First-principles data

crystal	symmetry	case	method	atomic volume [Å^3/atom]
SnGe	P-6m2	+2% biaxial strain in the (11-20) plane	PET-OMat-S (machine-learned potential)	31